Computed values

DFT (r2SCAN) predicts that the (001) surface of FePt2 in I41/amd (5.7 Å film) has a surface formation energy of 2.40 J m-2.

hybrid DFT (HSE06) predicts that a (110)-oriented surface of Ni₂Co₅Mn₃ in P4/mmm (5.2 Å thick film) (remark: not the ground state; doubtful: it includes the strain energy of another functional's geometry) has a surface formation energy of 0.73 J m-2.

HSE12s predicts that the (11-20) surface of Mg2Pd4AuBi in R-3m (9.1 Å film) (remark: doubtful: it includes the strain energy of another functional's geometry) has a surface formation energy of 0.89 J m-2.

HSEsol predicts that a (100)-oriented surface of PtCo₂ in C2/m (3.9 Å thick film) (remark: doubtful: it includes the strain energy of another functional's geometry) has a surface formation energy of 2.06 J m-2.

DFT (r2SCAN) gives the (10-10) surface of SrZn2 in P63/mmc (15.0 Å film) (remark: doubtful: it includes the strain energy of another functional's geometry) a surface formation energy of 0.55 J m-2.

PET-MAD-S 1.6 (machine-learned potential) predicts that a (10-10)-oriented surface of PdF₃ (palladium trifluoride) in P321 (15.6 Å thick film) has a surface formation energy of 0.34 J m-2.

DFT (LDA) predicts that a (100)-oriented surface of PtK₂H₄ in P4₂/mnm (5.6 Å thick film) (remark: doubtful: it includes the strain energy of another functional's geometry) has a surface formation energy of 0.26 J m-2.

HISS predicts that a (10-10)-oriented surface of Sn₃Pb₃S₂Se₄ in P-3m1 (7.3 Å thick film) (remark: doubtful: it includes the strain energy of another functional's geometry) has a surface formation energy of 0.23 J m-2.